Simulation summary

Crystal  Space group  Case  Functional  Remark  Largest spin moment on one atom [μB]
indium orthotantalate (InTaO4)  No. 12  W-for-Ta substitution, site fraction 1/6  RS-DDH  doubtful: the result may have an error that comes from the set-up or the analysis  0.433
Sr2LaNbN4  No. 31  neutral Nb monovacancy, periodic cell with 32 atoms  mBEEF  doubtful: differences from other cells or methods may come from unequal k-meshes, smearings or other settings  1.084
LiMnPO5  P-1  -  DFT-r2SCAN  -  2.437
Ca3MnN3  No. 63  -  DFT-r2SCAN  -  1.664